First-principles data

Q: What does vdW-DF-C09 give for CaSi$_2$ [Fm$\bar{3}$m]?
A: The ΔE$_f$ is 0.36 eV/atom.
Measurements on CaSi2 (C12, R-3m) find a formation enthalpy of -151 kJ/mol (298 K).

Q: What does r2SCAN+rVV10 give for zircon-type AsLuO$_4$ (remark: doubtful: it includes the strain energy of another functional's geometry)?
A: The ΔE$_f$ is -2.66 eV/atom.